According to r2SCAN meta-GGA, Mg3Rh4Al (space group P4/mmm) has an optical dielectric constant (real part, 633 nm) of -5.9 and an imaginary permittivity ε″ at 633 nm of 13.
According to r2SCAN meta-GGA, Cu12Au3Ga (space group P4/mmm) has an optical dielectric constant (real part, 633 nm) of -12 and an imaginary permittivity ε″ at 633 nm of 7.8.
According to r2SCAN+rVV10, Ba3In2SnBi6 (space group P-3m1) has an optical dielectric constant (real part, 633 nm) of -6.1 and an imaginary permittivity ε″ at 633 nm of 20.
According to r2SCAN+rVV10, AuSiTe (space group Pnma) has an optical dielectric constant (real part, 633 nm) of 4.1 and an imaginary permittivity ε″ at 633 nm of 11.
At the r2SCAN meta-GGA level, Ca3Mg2Ag3 (space group P63/mcm) shows an optical dielectric constant (real part, 633 nm) of -15 and an imaginary permittivity ε″ at 633 nm of 10.
According to r2SCAN meta-GGA, Li3Pd4Ga2 (space group P-3m1) has an optical dielectric constant (real part, 633 nm) of -13 and an imaginary permittivity ε″ at 633 nm of 11.
At the r2SCAN meta-GGA level, CaY4Pd15 (space group P4/mmm) shows an optical dielectric constant (real part, 633 nm) of 12 and an imaginary permittivity ε″ at 633 nm of 12.
According to r2SCAN meta-GGA, Sr2Au3Al4Sb (space group P-4m2) has an optical dielectric constant (real part, 633 nm) of -2.3 and an imaginary permittivity ε″ at 633 nm of 12.
At the r2SCAN meta-GGA level, YPt2Zn (space group R-3m) shows an optical dielectric constant (real part, 633 nm) of -5.6 and an imaginary permittivity ε″ at 633 nm of 14.
At the r2SCAN meta-GGA level, Cu3As (tricopper arsenide) (space group Pm-3m) shows an optical dielectric constant (real part, 633 nm) of -3.7 and an imaginary permittivity ε″ at 633 nm of 9.8.
According to r2SCAN meta-GGA, Pt4SnSb3 (space group Pmm2) has an optical dielectric constant (real part, 633 nm) of -11 and an imaginary permittivity ε″ at 633 nm of 19.
According to r2SCAN meta-GGA, ZrPdAl (space group Cmcm) has an optical dielectric constant (real part, 633 nm) of -3.2 and an imaginary permittivity ε″ at 633 nm of 17.
At the r2SCAN meta-GGA level, Sr2NiIrGa4 (space group Amm2) shows an optical dielectric constant (real part, 633 nm) of -7.3 and an imaginary permittivity ε″ at 633 nm of 11.
According to r2SCAN meta-GGA, TiAl12 (space group Im-3) has an optical dielectric constant (real part, 633 nm) of -22 and an imaginary permittivity ε″ at 633 nm of 40.
According to r2SCAN meta-GGA, ZnGa12Al7 (space group R-3) has an optical dielectric constant (real part, 633 nm) of -53 and an imaginary permittivity ε″ at 633 nm of 24.
According to r2SCAN meta-GGA, Sr3In4Sn4 (space group Immm) has an optical dielectric constant (real part, 633 nm) of -5.3 and an imaginary permittivity ε″ at 633 nm of 23.
According to r2SCAN meta-GGA, Ag4InGa2 (space group Cmmm) has an optical dielectric constant (real part, 633 nm) of -15 and an imaginary permittivity ε″ at 633 nm of 18.
At the r2SCAN meta-GGA level, CaMg6Ni6 (space group Immm) shows an optical dielectric constant (real part, 633 nm) of -8.1 and an imaginary permittivity ε″ at 633 nm of 14.
At the r2SCAN meta-GGA level, Zr4GeAs (space group P4/mcc) shows an optical dielectric constant (real part, 633 nm) of 1.8 and an imaginary permittivity ε″ at 633 nm of 21.
At the r2SCAN meta-GGA level, Ca3Pd8Pt (space group R-3m) shows an optical dielectric constant (real part, 633 nm) of -9.2 and an imaginary permittivity ε″ at 633 nm of 20.
According to r2SCAN+rVV10, Y8PdGe3Te4 (space group R-3m) has an optical dielectric constant (real part, 633 nm) of 6.7 and an imaginary permittivity ε″ at 633 nm of 11.
According to r2SCAN+rVV10, Ba4RhAuZn2 (space group P-6m2) has an optical dielectric constant (real part, 633 nm) of -4.2 and an imaginary permittivity ε″ at 633 nm of 10.
At the r2SCAN meta-GGA level, WMo11 (space group Immm) shows an optical dielectric constant (real part, 633 nm) of 3.5 and an imaginary permittivity ε″ at 633 nm of 31.
According to r2SCAN meta-GGA, C15 PrMg2 has an optical dielectric constant (real part, 633 nm) of -5.3 and an imaginary permittivity ε″ at 633 nm of 12.